Within RPBE//rev-vdW-DF2, POF3* dissociation to PF2O* + F* at the (111) surface of rhodium (remark: no saddle, as the path falls straight to the products) is found to have an energy of the proposed path's top relative to the gas-phase reactant of 0.62 eV. Within DFT (PBEsol), LaAlO3 crystallized in a perovskite lattice (orthorhombic Imma film, (110) orientation, biaxial strain of -2%) (remark: not checked against measurements) is found to have a calculated band gap of 3.58 eV. Within ωB97X-D3(BJ), the reactant complex of the gas-phase reaction Si(CH3)3(NHSi(CH3)3) + Si(OH)(CH3)(OSiH3)2 → Si(CH3)(OSiH3)2(OSi(CH3)3) + Si(CH3)3(NH2) (singlet; second reactant: a molecular model of a silanol beside a methyl; surface modeled: a low-k organosilicate) is found to have an entropy at 298 K and 1 bar relative to the separated reactants of -207.9 J/(mol K) and a total Hirshfeld charge on the first reactant's atoms of 0.09 e. the gas-phase dissociative ionization e⁻ + BCl2(SMe) → BCl(SMe) + Cl⁺ + 2 e⁻ was studied in PBE0-D3(BJ)//ωB97X-D3(BJ) (remark: not checked against measurements), where its thermochemical threshold energy at 0 K equals 17.96 eV. a stack of α-In2Se3 (fourfold side down), α-In2Se3 (fourfold side down) and α-In2Se3 (fourfold side up) (bottom to top) in AbBcA BaAcB AcBbA stacking (anion positions in capital letters, lowest atomic plane first) was studied in DFT-LDA (remark: not checked against measurements; rough, as the gap is nearly or fully closed), where its mean electrostatic potential at layer 2's atoms minus layer 1's (from the bottom) equals -844.8 mV and its mean electrostatic potential at layer 3's atoms minus layer 2's (from the bottom) equals 86.4 mV. An O monovacancy (V_O) in rutile (titanium dioxide) (charge +1, spin 1/2, about Cs symmetry, nucleus: Ti with 5 O at 1.75 to 1.98 Å, 2.84 Å from the atom with the most spin) was studied in HSE06 hybrid DFT (remark: hardly checked against measurements for such a metal; the defect's images may have set the spin's place; its structure isn't quite that of the measured centre; the orbital term is left out, and may be large), where its axial ⁴⁷Ti hyperfine coupling b (A∥ = a + 2b) equals -0.79 MHz. Mg located at the Σ5 (001) twist grain boundary of bcc Mo (Γ = 1/0.99 atoms/nm²) was studied in DFT (PBEsol) (remark: the same calculation in r2SCAN missed its lab check), where its segregation energy from a substitutional site in bulk Mo (negative if bound) (most stable site) equals -0.26 eV. Mo_i in amorphous Ta2O5 (most stable site in each amorphous cell, cell-averaged) was studied in DD-PBE0 on r2SCAN geometries (remark: not checked against measurements; a learned potential made the glass), where its transition level above valence band (+6/+5) equals 2.44 eV, its transition level above valence band (+5/+4) equals 3.03 eV, its transition level above valence band (+4/+3) equals 3.62 eV, its transition level above valence band (+3/+2) equals 3.78 eV, its transition level above valence band (+2/+1) equals 4.15 eV and its transition level above valence band (+1/0) equals 4.53 eV.